First-principles data

Interstitial Cr in Dy2O3 (Ia-3) (in the growth that favours it most, with chemical potentials relative to the elements of 0 eV for Cr) was studied in r²SCAN with HSE06 band edges (remark: a lower state may be missing; the guest's 4f shell is frozen; not checked against measurements), where its defect formation energy at the valence band maximum (q = +2) equals -3.74 eV, its defect formation energy at the valence band maximum (q = +1) equals 0.26 eV and its defect formation energy at the valence band maximum (q = 0) equals 4.96 eV.